Task: estimate the PBEsol result for AlCoRu (Cmcm) (+1.6% biaxial strain in the (001) plane).
Answer: mean atomic volume 13 A^3/atom

Task: estimate the HSE12s+SOC result for Al4Cu2Rh (Cmmm).
Answer: mean atomic volume 14 A^3/atom

Task: estimate the r2SCAN result for GaB3N4 (Cm).
Answer: electron band mass 0.49 m0

Q: What does PBEsol give for Y3AsTe2 (P-3m1) (+1.5% biaxial strain in the (0001) plane)?
A: The mean atomic volume is 27 A^3/atom.

Task: estimate the r2SCAN result for Cu2Ta (I4/mmm).
Answer: 300 K lattice-scattering resistivity along c 26.69 μΩ·cm

Task: estimate the SevenNet-0 (machine-learned potential) result for In3AuPd2 (P-3m1).
Answer: lowest ω_opt(Γ) (< 0 if imaginary) 32.75 1/cm

Q: What does PBEsol+SOC give for GaFe (Cmcm) (remark: not the ground state)?
A: The magnetic moment is 1.0 Bohr magnetons per atom.

Q: What does PBEsol give for InLiNa2Br2Cl4 (P1) (-0.8% uniaxial strain along [100])?
A: The static dielectric constant is 7.